Calculated properties

Within RPBE//rev-vdW-DF2, N(CH₃)₃ adlayer on the Ru(0001) surface (1.02 nm² cell) is found to have an average chemisorption or physisorption energy per adsorbate at 1.0 per nm², negative if bound of -0.08 eV, an average chemisorption or physisorption energy per adsorbate at 2.0 per nm², negative if bound of 0.14 eV and an average chemisorption or physisorption energy per adsorbate at 2.9 per nm², negative if bound of 0.34 eV.
Within r2SCAN+rVV10//rev-vdW-DF2, an adlayer of tmeda on Co(0001) (0.85 nm² cell, tmeda: tetramethylethylenediamine) (remark: not checked against measurements) is found to have an average chemisorption or physisorption energy per adsorbate at 1.2 per nm², negative if bound of -1.78 eV and an average chemisorption or physisorption energy per adsorbate at 2.4 per nm², negative if bound of -1.24 eV.